{"formula": "Ag(111)-supported Ag3 cluster", "case": "minimum-energy surface-parallel geometry", "xc": "r2SCAN+rVV10", "shortest Ag-Ag distance within the cluster [Å]": 2.81, "shortest distance to a surface Ag atom [Å]": 2.76, "net Bader charge on the cluster [e]": 0.02, "net Hirshfeld spin moment on the cluster [μB]": 0.0, "adhesion energy against the free cluster frozen in this shape (positive if bound) [eV]": 4.96}
{"formula": "H-terminated Si(110) (apart from the reaction site)", "case": "band of the Si-H stretch of SiH bonded to Ge and two Si (one mode per cell) at the reacting site after the step SiH4(g) → SiH3* + H* (at two bonded surface atoms (bare Ge and bare Ge)), 1.3 nm² surface cell", "xc": "GGA-PBEsol", "remark": "not checked against measurements; the product may have lower forms", "infrared intensity (per cell, field normal to the surface) [km/mol]": 5.2}
{"formula": "Si2W", "sg": "I4/mmm", "case": "diffusion of interstitial Ru", "xc": "PBEsol on r2SCAN geometries", "remark": "not checked against measurements", "migration barrier (within the (001) plane) [eV]": 2.80, "migration barrier (in all three dimensions) [eV]": 3.07}
{"formula": "amorphous HfO2 with 6.7 OH per nm²", "case": "reaction [C2H5O]* + HfCp(NMe2)3 → NMe2* + [C2H5O]Hf(C5H5)(NMe2)2 (HfCp(NMe2)3 = (cyclopentadienyl)tris(dimethylamido)hafnium) at a full inhibitor layer of ethanol (bound by EtOH + OH* → C2H5O* + H2O; 5.9 per nm²), less one molecule per cell,, 1.19 nm² cell", "xc": "optB88-vdW//r2SCAN+rVV10", "remark": "not checked against measurements; a higher saddle may lie on the way; from a constrained structure, not a true saddle; one patch of a glass that a learned potential made; the constraint may raise the top", "transition-state energy (relative to the separated reactants) [eV]": 1.92, "activation barrier (from the adsorbed state) [eV]": 3.12}
{"formula": "a-InGaZnO4 obtained at a quenching rate of 3 K ps⁻¹", "case": "O atom (neighbours Ga at 1.81 Å (which has 4 O), In at 2.13 Å (6 O), In at 2.20 Å (5 O), In at 2.63 Å (5 O); 2.5 Å from the defect) at an O vacancy (charge 0; the missing O was bonded to 2 In and 1 Ga; nearest metals Ga at 1.5 Å, In at 1.8 Å, In at 2.4 Å, Zn at 3.2 Å and Zn at 3.2 Å)", "xc": "LAK ΔSCF on r2SCAN geometries", "remark": "not checked against measurements; a learned potential made the glass", "core-level O 1s binding-energy shift (relative to its element's mean in the defect-free film) [eV]": 0.14}
{"formula": "thin melt-quenched Si3N4 liner on CsCl-type RuAl(110)", "case": "film areal density 49×10¹⁴ cm⁻², averaged over 2 structural models, A = 101 Å²", "xc": "r2SCAN + Boltzmann transport", "remark": "this method missed its lab check on pure metals; a learned potential made the layer", "diffuseness 1 - p of electron scattering (share of drift momentum lost, 0 if specular)": 0.761, "added resistivity times thickness per surface of a thick film (averaged over current directions) [μΩ cm nm]": 8.30, "added resistivity times thickness per surface of a thick film (current along [001]) [μΩ cm nm]": 4.55, "added resistivity times thickness per surface of a thick film (current along [1-10]) [μΩ cm nm]": 12.05}
{"formula": "hydroxylated α-cristobalite SiO2(101) with 4.9 single silanols per nm²", "case": "reaction O-H* + SiMe3(NHSiMe3) → O-SiMe3* + SiMe3(NH2) (first ligand exchange), 1.63 nm² supercell", "xc": "ωB97M-V//r2SCAN+rVV10", "remark": "r2SCAN+rVV10 missed its lab check on barriers", "activation barrier (from the adsorbed state) [eV]": 0.76, "transition-state energy (relative to the separated reactants) [eV]": -0.16, "reverse barrier (from the adsorbed products) [eV]": 1.14, "overall barrier (largest rise from any state to a later one, desorption included) [eV]": 0.76}
{"formula": "freestanding ZrO2 membrane with (011) faces and 7 cation layers, derived from the polar oIII polymorph (Pca2_1)", "case": "bulk polarization along c, pristine surfaces", "xc": "one-shot HSE06 on r2SCAN+rVV10 orbitals and geometries", "remark": "not checked against measurements; it may have no barrier to the lower form; only metastable; the k-mesh can miss a band edge", "electron affinity (from the bulk band edge, polarization's positive face) [eV]": 0.57, "electron affinity (from the bulk band edge, polarization's negative face) [eV]": 2.19}
{"formula": "TiSi2", "sg": "Cmcm", "case": "interstitial Ti", "xc": "r²SCAN", "remark": "not checked against measurements; its lowest form is Ti on Si's site plus Si interstitial; uses lower magnetic states in which it wasn't relaxed", "effective formation energy (stoichiometric crystal at 300 °C) [eV]": 5.86, "binding energy (positive if they attract) (Ti on Si's site and Si interstitial) [eV]": 0.76}
{"formula": "bare Pt(111) facet", "case": "reaction Ru(dmbd)(CO)3 → Ru(dmbd)(CO)2* + CO* (dissociative adsorption; dmbd = 2,3-dimethylbutadiene), 1.07 nm² supercell", "xc": "RPBE//r2SCAN+rVV10", "remark": "not checked against measurements; its electronic state is in doubt", "adsorption energy before reaction (negative if bound) [eV]": -0.06, "reaction energy (from the separated reactants to the product) [eV]": -0.59, "reaction energy (from the separated reactants to the product, at the best site found) [eV]": -1.27}
{"formula": "wurtzite ZnO with Li on 25% of the cation sites and Ga on 25% of the cation sites", "case": "stress-free, one quasi-random Zn24Li12Ga12O48 cell, single domain", "xc": "HSE06", "remark": "not checked against measurements", "piezoelectric constant e33 [C/m²]": 1.13, "piezoelectric constant e31 [C/m²]": -0.43, "piezoelectric constant e15 [C/m²]": -0.41, "piezoelectric constant e31,f of a clamped film [C/m²]": -0.89}
{"formula": "cubic AsGa", "case": "substitutional B on the Ga site paired with substitutional O on the As site, lowest-energy structure taken separately for each charge", "xc": "r²SCAN", "lowest principal value of the elastic dipole (positive if it expands the crystal) (charge +1, Fermi level at the valence band top) [eV]": -7.0, "middle principal value of the elastic dipole (positive if it expands the crystal) (charge +1, Fermi level at the valence band top) [eV]": -4.1, "highest principal value of the elastic dipole (positive if it expands the crystal) (charge +1, Fermi level at the valence band top) [eV]": 1.9}
{"formula": "the gas-phase reaction B(NMe2)(OH)2 → B(NMe2)(OH) + OH", "xc": "a collision-limit estimate on r2SCAN-D4//PBE0-D3(BJ)", "remark": "not checked against measurements", "log10 of an upper bound on the high-pressure rate constant in s⁻¹ (200 °C)": -44.5, "log10 of an upper bound on the high-pressure rate constant in s⁻¹ (300 °C)": -33.4, "log10 of an upper bound on the high-pressure rate constant in s⁻¹ (400 °C)": -25.7}
{"formula": "non-crystalline Al2O3 with 7.2 surface OH groups per square nanometer", "case": "reaction [C2H5O]* + MoCl5 → Cl* + [C2H5O]MoCl4 at a full inhibitor layer of ethanol (bound by EtOH + OH* → C2H5O* + H2O; 5.4 per nm²), surface cell area 1.11 nm²", "xc": "optB88-vdW//r2SCAN+rVV10", "remark": "not checked against measurements; from a constrained structure, not a true saddle; one patch of a glass that a learned potential made; the slab has a lower form", "transition-state energy (relative to the separated reactants) [eV]": -0.65, "activation barrier (from the adsorbed state) [eV]": 0.48}
{"formula": "the aqueous cleavage of the Si-N bond of Si(NH2)3-NHSi(OH)3 (a cluster model of silicon nitride) by water (helped by H3PO4)", "case": "3 further explicit waters, etchant at 1 mol/L, associative path", "xc": "ωB97M-V/C-PCM//B3LYP-D4", "remark": "this method missed its lab check; in ωB97M-V/SMD it lies below a neighboring minimum, so is no barrier from that side", "Gibbs energy of the second transition state relative to the separated reactants (2 H transfers, 25 °C) [kJ/mol]": -29.8, "Gibbs energy of the seventh transition state relative to the separated reactants (H transfer, 25 °C) [kJ/mol]": -62.6}
{"formula": "W (110), bare", "case": "reaction Hf(OtBu)4 → C16H35HfO4* + H* (by C-H scission; Hf(OtBu)4 = tetrakis(tert-butoxo)hafnium) at a full inhibitor layer of trimethoxy(propyl)silane (bound by Si(nPr)(OMe)3 → SiC5H13O2* + CH2O* + ½ H2; 2.0 per nm²), surface cell area 1.48 nm²", "xc": "r2SCAN+rVV10", "remark": "an unconfirmed saddle; the inhibitors move aside, over an unknown barrier", "Bader charge of the reacting W atom at the transition state [e]": 0.34, "Bader charge of the reacting C atom at the transition state [e]": -0.27, "Bader charge of the reacting H atom at the transition state [e]": -0.18}
{"formula": "F-43m SiGe containing 8.7×10²⁰ cm⁻³ of Al_Si defects (3.7% of Si sites)", "case": "ordered alloy phase, periodic dopants in the neutral charge state, undoped r2SCAN lattice vectors, spin-orbit effects omitted", "xc": "TASK on r2SCAN geometries", "remark": "the same calculation in HSE06 missed its lab check", "theoretical change in the band gap (undoped host with as many holes in jellium) [eV]": 0.021, "optical effective mass (undoped host with as many holes in jellium) [m_e]": 0.302, "unscreened plasma energy (undoped host with as many holes in jellium) [eV]": 1.99}
{"formula": "gaseous RuHF⁻", "case": "quartet, anion of: fluorohydridoruthenium", "xc": "ωB97X-D3(BJ)", "harmonic wavenumber (mode 1 of 4 in ascending order) [cm-1]": 278, "harmonic wavenumber (mode 2 of 4 in ascending order) [cm-1]": 280, "harmonic wavenumber (mode 3 of 4 in ascending order) [cm-1]": 470, "harmonic wavenumber (mode 4 of 4 in ascending order) [cm-1]": 1682}
{"formula": "germanium–yttrium neutral-atom pair in isolation", "case": "energies in the center-of-mass system, collision at zero impact parameter, lowest state found", "xc": "scalar-relativistic Hartree-Fock", "remark": "not checked against measurements", "distance of closest approach (at 1 eV) [Å]": 2.143, "distance of closest approach (at 3 eV) [Å]": 1.979, "distance of closest approach (at 10 eV) [Å]": 1.691, "distance of closest approach (at 30 eV) [Å]": 1.411, "distance of closest approach (at 100 eV) [Å]": 1.107, "distance of closest approach (at 300 eV) [Å]": 0.843}
{"formula": "C_O in the Ru(0001)/a-SiO2/Ru(0001) stack with 1.1 excess O per nm²", "case": "within the amorphous SiO2 layer, d = 9.2 Å from the electrode's outermost plane, interface 1, 2 Si neighbours, 10.5×10¹³ cm^-2", "xc": "LAK", "remark": "one site in one model", "charge state at the electrode's Fermi level [e]": 0.00, "number of Bader electrons that the electrode gains from the defect": -0.03, "Bader charge of the C atom [e]": -1.62}
{"formula": "reaction RhO(cod)* → Rh(cod)* + O* on Rh(211)", "case": "cod: 1,5-cyclooctadiene", "xc": "r2SCAN+rVV10//rev-vdW-DF2", "remark": "the same calculation in rev-vdW-DF2 missed its lab check; the slab's lower magnetic state isn't used", "activation barrier from the adsorbed reactant [eV]": 0.29}
{"formula": "beta-N4Si3", "case": "substitutional Zn on the Si site", "xc": "DD-RSH-CAM", "remark": "this charge state isn't settled", "distance from the Zn atom to its nearest neighbour, N (charge +2) [Å]": 1.89, "displacement of the Zn atom from the lattice site (charge +2) [Å]": 0.06, "distance from the Zn atom to its nearest neighbour, N (charge +1) [Å]": 1.88, "displacement of the Zn atom from the lattice site (charge +1) [Å]": 0.08, "distance from the Zn atom to its nearest neighbour, N (charge 0) [Å]": 1.89, "displacement of the Zn atom from the lattice site (charge 0) [Å]": 0.11}
{"formula": "Ru (0001), bare", "case": "reaction SiMe2(NMe2)2 → SiMe2(NMe2)* + NMe2* (SiMe2(NMe2)2 = bis(dimethylamino)dimethylsilane), surface cell area 1.01 nm²", "xc": "rev-vdW-DF2//r2SCAN+rVV10", "remark": "not checked against measurements", "reaction energy (from the separated reactants to the adsorbed products) [eV]": -1.92}
{"formula": "gas-phase dissociative ionization e⁻ + AlCl(SMe) → Al(SMe)⁺ + Cl + 2 e⁻", "xc": "ωB97M-V//ωB97X-D3(BJ)", "remark": "not checked against measurements", "thermochemical threshold energy at 0 K [eV]": 11.45}